DFT results

According to r²SCAN, the N_O defect in a-In-Ga-Zn-O with a cation ratio of In:Ga:Zn = 5:1:3 (O site originally coordinated by Zn (2.10 Å) and three In (2.10, 2.12 and 2.33 Å)) (remark: a learned potential made the glass; not checked against measurements, and a related check on crystals missed; the RPA puts such levels lower in energy; one site in one model) has a transition level (+/−) below Ec of 0.79 eV. At the a collision-limit estimate on PBE0-D3(BJ) level, the gas-phase reaction WO2(NEt2)2 → WO2(NEt2) + NEt2 (remark: not checked against measurements) shows an upper-limit estimate of log10(k∞ / s⁻¹) at T = 200 °C of -18.8, an upper-limit estimate of log10(k∞ / s⁻¹) at T = 300 °C of -11.9 and an upper-limit estimate of log10(k∞ / s⁻¹) at T = 400 °C of -7.0. At the PBEsol ΔSCF on r2SCAN+rVV10 geometries level, a C atom (in C5H8O2; bonded to 2 C and O) of reacted acetylacetone (enol) (turned into C6H11O2 (with CH3 from the slab, on Si)) on CH3-functionalized α-cristobalite SiO2(101) with 4.9 Si–CH3 sites/nm² (coverage = 0.61/nm2) (remark: not checked against measurements; other products may be lower) shows a C 1s BE relative to C coordinated to O and 2 C in acetylacetone vapor (1.25, 1.43 and 1.50 Å from the adjacent heavy atoms) of -1.79 eV. At the ωB97M-V//PBE0-D3(BJ) level, the gas-phase reaction GeH2(PMe3) → GeH2 + PMe3 (remark: not checked against measurements) shows a bond dissociation enthalpy (BDE) at 298 K of 134.9 kJ mol⁻¹, a G(products) − G(reactants) at 298 K and 1 bar of 93 kJ mol⁻¹, a G(products) − G(reactants) at 500 K and 1 bar of 65 kJ mol⁻¹ and a G(products) − G(reactants) at 700 K and 1 bar of 37 kJ mol⁻¹. At the DD-r2SCAN level, an arsenic substitutional on nitrogen in β-silicon nitride in P6_3/m (N site, CN = 3 (Si), d_avg = 1.74 Å, M = 0 μB (q = -2), 1 μB (q = -3)) (remark: it has rearranged away from the named sites; one charge is never the lowest (negative U); such barriers missed their lab check, and real ones can be far lower) shows a classical electron capture barrier at charge -2 from the configuration coordinate diagram of 0.02 eV and a non-radiative electron-capture barrier by Marcus theory, starting from charge state -2 of 0.01 eV. According to rev-vdW-DF2, the band of the rock of AsH2 bonded to Si (one mode per cell) at the reacting site after the step AsH3(g) → AsH2* + H* (at neighbouring atoms of two dimers in one row (bare Si and bare Ge)) on bare Si(001)-2×1 (2.4 nm² surface cell) (remark: not checked against measurements; the product may have lower forms) has an integrated IR absorption intensity per cell, polarised along the surface normal of 2.3 km/mol. At the ωB97M-V//ωB97X-D3(BJ) level, the gas-phase dissociation LaEtCl2⁻ → LaEtCl⁻ (rearranged) + Cl (remark: not checked against measurements) shows a D(0 K) of 5.42 eV. According to r2SCAN ΔSCF on r2SCAN+rVV10 geometries, a Cl atom (in ClMoO2; bonded to Mo; accepting an H bond from O) of the adsorbed product of the step O-H* + MoO2Cl2 → O-MoO2Cl* + HCl on surface-hydroxylated m-ZrO2(001) (7.5 OH_br/nm²) (coverage = 0.93/nm2) (remark: its lab check passed, but had no case like this; the product may have lower forms) has an EB(Cl 2p3/2) (adsorbate-free surface E_vac = 0, calibrated to one experimental line) of 203.51 eV. According to r2SCAN-D4//ωB97X-D3(BJ), the reactant complex of the gas-phase ligand exchange NiCp2 + AlCl3 → NiCpCl + AlCpCl2 (spin multiplicity 3) (remark: not checked against measurements) has a H(298 K) − ΣH(free reactants, 298 K) of -38.2 kJ mol⁻¹. At the RPBE on rescaled r2SCAN geometries level, decohesion at a (0001) layer of interstitial carbon atoms in ruthenium (Ru) in P6_3/mmc (C areal density 3.95 nm⁻², i.e. 1 per 4 in-plane primitive cells, uncharged cell, interlayer spacing 2.13 Å at the cut) (remark: not checked against measurements) shows a segregation energy per C atom from the bulk to the relaxed fracture surface (negative for an embrittler) of -1.55 eV, a relative change in relaxed work of separation with respect to the pure crystal of -19.6 % and a relaxed cleavage energy (sum over both faces) of 3.91 J/m^2. At the HSE06+rVV10 on r2SCAN+rVV10 geometries level, one Cu atom on free-standing monolayer h-BN with a four-atom hole (one N and its three neighbours) whose 6 rim atoms each carry one H (remark: not checked against measurements) shows an energy barrier for passing through the monolayer from the landing site of 0.71 eV. At the r2SCAN+rVV10//rev-vdW-DF2 level, AlHCl2 on the Al-terminated (001) surface of θ-phase CuAl2 (remark: the same calculation in rev-vdW-DF2 missed its lab check on binding energies) shows an adsorption free energy in the harmonic approximation at 200 °C and 10 Pa of -0.62 eV, an adsorption free energy in the harmonic approximation at 300 °C and 10 Pa of -0.37 eV and an adsorption free energy in the harmonic approximation at 400 °C and 10 Pa of -0.12 eV. At the rev-vdW-DF2 level, TiI3 adsorbed on Si-terminated C49-TiSi2(021) (axes a < c < b) (remark: this method missed its lab check) shows a binding energy to the surface (negative if bound) of -3.08 eV and a formation energy with Ti(s), HI(g) and H2(g) as reference states of -5.47 eV. According to ωB97M-V/SMD//B3LYP-D4, the aqueous cleavage of the Si-N bond of Si(NH2)2F-NHSiH3 (a cluster model of silicon nitride) by acid hydrolysis with H3O⁺ (3 further explicit waters, etchant at 1 mol/L, associative path) (remark: this method missed its lab check; in ωB97M-V/SMD it lies below a neighboring minimum, so is no barrier from that side) has a free energy at 25 °C of the third activated complex (2 hydrogen transfers) with the separated reactants taken as zero of -17.2 kJ mol⁻¹. At the r²SCAN level, an oxygen interstitial defect adjacent to a phosphorus substitutional on germanium in zinc-blende Si0.5Ge0.5 (atomically ordered alloy, defect with charge q = -1) (remark: such values missed their lab check; one k-point can split like atoms by about 0.3 eV; the frozen core may make Si's shifts 10 to 20% too large) shows a Si 2p binding-energy shift from the defect-free crystal in the initial-state approximation (average of 2 atoms 1.6 Å from the defect center) of 0.23 eV, a Si 2p binding-energy shift from the defect-free crystal in the initial-state approximation (average of 2 atoms 3.2 Å from the defect center) of 0.17 eV and a Si 2p binding-energy shift from the defect-free crystal in the initial-state approximation (average of 2 atoms 3.7 Å from the defect center) of -0.40 eV. At the HSE06 level, Sn on Ga's site next to a vacancy of O in InGaZnO4 in P2/m (with its cations ordered, on the O site with 2 Ga + 2 Zn neighbours at a mean 1.99 Å, net spin 0 μB at charge +3 and 1 μB at charge +2, in a metastable form at charge +3) (remark: one charge is never the lowest (negative U); the pair isn't bound at some charges; such values missed their lab check) shows a Franck–Condon shift dFC in charge state +3, from the geometry of charge state +2 of 1.24 eV, a Huang–Rhys factor on the q = +3 potential energy surface, starting from the q = +2 structure of 63, an effective mode energy in charge state +3, one-dimensional +3/+2 configuration coordinate of 16 meV, a Franck–Condon shift dFC in charge state +2, from the geometry of charge state +3 of 1.44 eV, a Huang–Rhys factor on the q = +2 potential energy surface, starting from the q = +3 structure of 60 and an effective mode energy in charge state +2, one-dimensional +3/+2 configuration coordinate of 21 meV. At the rev-vdW-DF2 level, the dissociation of adsorbed PH2 into adsorbed PH and H on the Al/Ir-terminated IrAl(110) surface (remark: not checked against measurements) shows a reaction energy relative to isolated adsorbed species, without coadsorbate interactions of -0.11 eV. According to r2SCAN-D4//ωB97X-D3(BJ), the reaction TeH(CF3)(g) + e⁻ → TeH⁻(g) + CF3(g) (remark: not checked against measurements) has a thermodynamic threshold energy at 0 K of 0.03 eV. According to ωB97M-V//ωB97X-D3(BJ), gaseous MoCpCl (name: chloro(cyclopentadienyl)molybdenum) has a weight of Mo-centered 4d orbitals in the relaxed anion's excess-electron orbital of 63 %, a weight of Mo-centered 5s orbitals in the relaxed anion's excess-electron orbital of 29 % and a root-mean-square radius of the excess electron's orbital at the optimized anion geometry of 1.8 Å. According to GGA-PBEsol, tetragonal (P42/nmc) Hf0.5Zr0.5O2 with Tm on 18.8% of the cation sites and compensating vacancies on 4.69% of the O sites (stress-free, one quasi-random Hf13Zr13Tm6O61 cell) (remark: not checked against measurements; nearer to cubic than to tetragonal) has a shortest lattice parameter of the pseudocubic cell of 5.106 Å, an intermediate pseudo-cubic cell parameter of 5.110 Å and a pseudocubic long-axis length of 5.111 Å. At the ωB97X-D3(BJ) level, gaseous OBr2 (name: oxygen dibromide) shows a zero-point energy of 0.093 eV. According to r²SCAN, an O atom (bonded to 2 Ga and 1 Zn; 2.84 Å from the defect) at an O vacancy holding two H (charge 0; as two H on metals; the missing O was bonded to 2 Ga and 1 Zn; nearest metals Ga at 1.9 Å, Ga at 2.0 Å, Zn at 2.2 Å, Ga at 3.1 Å and Ga at 3.2 Å) in a-InGaZnO (In:Ga:Zn = 1:3:2) (remark: such values missed their lab check; a learned potential made the glass) has a ¹⁷O QCC (C_Q) of 4.46 MHz and an EFG tensor asymmetry of 0.54. At the PBEsol ΔSCF on r2SCAN+rVV10 geometries level, a C atom (in CH3Zn; bonded to 3 H and Zn) of reacted ZnMe2 (split into CH3Zn (on Cu) and CH3 (on Cu)) on adsorbate-free Cu(111) (coverage = 1.14/nm2) (remark: not checked against measurements; other products may be lower; the hole is probably overscreened in this small cell) shows a core-level C 1s binding-energy shift (relative to C bonded to 3 H and Zn in gaseous ZnMe2, after adding the adsorbate-free surface's work function) of -1.54 eV. According to B2GP-PLYP-D3(BJ)//ωB97X-D3(BJ), the gas-phase ion-pair formation e⁻ + SnCl3(OMe) → SnCl2(OMe)⁺ + Cl⁻ + e⁻ (remark: not checked against measurements) has a thermodynamic threshold energy at 0 K of 8.32 eV.